Computed values

| Compound | Symmetry | Method | Remark | E_form [eV per atom] |
|---|---|---|---|---|
| Au3AgPd2Cr2 | Fmmm | MACE-MPA-0 (machine-learned potential) | - | 0.01 |
| Co3PtAl4 | Pmmm | r2SCAN | doubtful: a missing or small moment may come from starting with too little spin, or none | -0.62 |